rhombohedral Mg2TiGeO6 (space group R3) / PBEsol+U / reciprocal of the direction-averaged inverse hole effective mass: 1.652 mₑ